Computed values

Task: estimate the PBEsol ΔSCF on r2SCAN+rVV10 geometries result for a Ga atom (in GaHO; bonded to O, and to 3 O of the surface) of the adsorbed product of the step O-H* + O-Ga(OH)2* → (O)2Ga(OH)* + H2O (earlier: GaMe3 binds at O-H and loses Me as CH4, then H2O replaces the grafted group's Me with OH, releasing CH4 (twice)) on hydroxylated monoclinic HfO2(-111), with 2.3 terminal OH and 2.3 bridging OH per nm² (coverage 0.76 per nm²) (remark: not checked against measurements; the product may have lower forms).
Answer: XPS shift ΔEB of Ga 2p3/2 relative to Ga with 3 C neighbours in trimethylgallium vapour -0.34 eV

Task: estimate the PBEsol ΔSCF on r2SCAN+rVV10 geometries result for a surface Ga atom (bonded to 3 N, and to O of the adsorbate; level with the adsorbate-free surface's top heavy atom) beside intact adsorbed iPrOH on GaN(10-10) (clean surface) (coverage = 1.01/nm2) (remark: its lab check passed, but had no case like this; at best metastable, as a reacted form is lower).
Answer: Ga 2p3/2 chemical shift referenced to the substrate's own Ga 2p3/2 line 0.30 eV